DFT results

r2SCAN+rVV10 on rescaled rev-vdW-DF2 geometries run on iodine substituted for one silicon atom 2.6 Å beneath the silicon-terminated (011) surface of RhSi with the MnP-type structure, b < a < c setting (remark: the same calculation in rev-vdW-DF2 missed its lab check on pure metals) finished: E_f(I_Si) vs. HI(g) − 0.5 H2(g) and solid Si = 3.70 eV
rev-vdW-DF2 run on substitutional Ni on one Si site 4.4 Å below the Si-terminated (112) surface of tetragonal WSi2 (remark: this method missed its lab check on pure metals) finished: substitutional incorporation energy of Ni from its ferromagnetic elemental solid, with the displaced Si placed in solid Si = 1.41 eV
BEEF-vdW on rescaled rev-vdW-DF2 geometries run on Al-terminated NiAl(100) surface with one Al atom at 2.9 Å depth replaced by Si (remark: the same calculation in rev-vdW-DF2 missed its lab check on pure metals; the clean slab may be magnetic) finished: substitution energy of Si for Al relative to bulk Si and bulk Al = 0.54 eV
rev-vdW-DF2 run on Sc-terminated ScSi(010) surface with one Sc atom at 2.6 Å depth replaced by Ti, axes c < a < b (remark: this method missed its lab check on pure metals) finished: substitution energy of Ti for Sc relative to bulk Ti and bulk Sc = 0.46 eV, solute segregation energy (zero at the corresponding site 4.8 Å deep, negative where this site is more stable) = 0.01 eV